DFT results

Calculations on an isolated Hf⁰–W⁰ atom pair (lowest electronic state found, classical scattering by the repulsive part of the potential, W striking Hf at rest, by laboratory energy) with scalar-relativistic r2SCAN (remark: not checked against measurements) yield a Sn at 203 eV of 500 eV Å², a Sn at 609 eV of 1030 eV Å², a Sn at 2030 eV of 2110 eV Å² and a Sn at 6090 eV of 3790 eV Å².